At the r2SCAN level, a neutral In-on-Ga antisite (site 3 of 3) in InGaAsSb (Pmm2) (24-atom cell) shows a calculated energy gap between occupied and unoccupied states of 0.000 eV. According to LDA, Hg2Zn6S5Se3 (P3m1) has a calculated energy gap between occupied and unoccupied states of 0.000 eV. At the PBEsol level, monoclinic Ga2 Ge1 Sn5 Ti4 (Cm, monoclinic) shows a formation energy from the elements of -0.34 eV/atom. At the BEEF-vdW level, an In substitutional on Sr (In_Sr) in tetragonal SrMoO4 (1 in 4) shows a M_tot per cell of 0.999 Bohr magnetons and a maximum atom-resolved spin moment of 0.447 Bohr magnetons. As measured, undoped Cu2 Se4 Sn1 Zn1 (kesterite, I-4) has a band gap of 1.0 eV (approximate value). According to HSE06, an As substitutional on Cu (As_Cu) in tetragonal Cu2 Se4 Sn1 Zn1 (I-42m, tetragonal) (1 in 10) has a calculated maximum gap around the Fermi energy of 0.682 eV and a calculated energy gap between occupied and unoccupied states of 0.000 eV. At the PBEsol level, a neutral Ti vacancy defect (Vac_Ti) (14-fold site) in tetragonal O1 Pt1 Ti3 (I4/mcm, tetragonal) (40-atom cell, from the pure elements) shows a formation energy of 1.32 eV. According to HSE06, a Sc substitutional on Sr (Sc_Sr) in orthorhombic Cu1 O2 Sr1 (Cmcm, orthorhombic) (1 in 8) (remark: doubtful: it relaxed to a cell whose proportions differ from the given one's by over 8%) has a DOS near EF (about ±0.4 eV) of 0.103 states/eV per atom. At the r²SCAN+rVV10 level, trigonal Te6 Ti1 W1 Zr1 (P312, trigonal) shows a calculated density of 7.241 g/cm^3, an average nearest-neighbour interatomic distance of 2.778 Å, a lattice parameter a of 6.507 Å, an avg. distance from Ti to its 6 NNs of 2.776 Å and an avg. distance from W to its 6 NNs of 2.767 Å.